Sn2S3 in R-3, no. 148
functional: HSE06
computed band gap: 1.10 eV
observed: Sn2S3 (Pnma): band gap 1.09 eV

BiIn5Se4 in Immm, no. 71
functional: PBEsol
formation energy: -0.35 eV/atom